Simulation summary

formula  space group  theory  calculated band-gap energy [eV]
PdNi2Ge2Si  P4mm  r2SCAN  0.00